According to DFT-r2SCAN, molybdenum at the indium position in InN (charge +3) has a shortest Mo–N interatomic distance of 1.88 Å, a bond-stretching force constant k between Mo and its nearest N neighbor of 16.7 eV/Å², a d(Mo–N) for the 2nd–4th nearest N atoms of 1.89 Å and a bond-stretching force constant between molybdenum and each of its 2nd to 4th closest nitrogen atoms of 15.8 eV/Å².